First-principles data

compound, symmetry, system, method, remark, magnetic moment per atom [μB per atom]
Zr2Mn2Co2SnPb, P-4m2, 1 + 1 superlattice, TM, "not the ground state; doubtful: the cells may be in different spin or electronic states, so their differences needn't come from the stated change", 1.02
SmMnGa, P4/nmm, -, GGA-PBEsol, -, 2.93
CrFe₂Ru, I-4m2, -, DFT-LDA, -, 0.00
Gd2B3C2, Cmmm, -, r2SCAN meta-GGA, -, 2.06
Mn₂CoIrPt₄, P4/mmm, 1/1 superlattice, HSE06 hybrid DFT, -, 1.31
MnPtSe₄, C2/m, -, r2SCAN+rVV10, -, 0.52
SnMoO₄, I4₁md, -, GGA-PBEsol, -, 0.32
TaCo, Pm-3m, -, MS-PBEl, not the ground state, 0.91
NbWFe₂Co₈, P-4m2, 1/1 superlattice, GGA-PBEsol, -, 0.98
MgMnMo2O8, P2, 1 + 1 superlattice, AM05+SOC, -, 0.42
Co4Ag2AlSn, P4/mmm, 2 + 2 superlattice, r2SCAN meta-GGA, doubtful: it relaxed to a cell whose proportions differ from the given one's by over 8%, 0.72
Ti2AgAu, P2/m, 2 + 2 superlattice, r2SCAN meta-GGA, -, 0.62